Computed values

compound, system, theory, remark, ¹⁷O NMR quadrupolar coupling parameter C_Q [MHz], quadrupolar asymmetry parameter ηQ
amorphous InGaZnO4 quenched at 270 K/ps, "O atom (bonded to 1 In, 1 Ga and 1 Zn; 2.75 Å from the defect) at interstitial H (charge -1; as H on metal; nearest metals Ga at 1.6 Å, Ga at 2.2 Å, In at 2.2 Å, Ga at 2.8 Å and Zn at 3.0 Å)", r²SCAN, "such values missed their lab check; a learned potential made the glass; usually not the lowest form at this charge; the sign means little, as η is near 1", 4.79, 0.98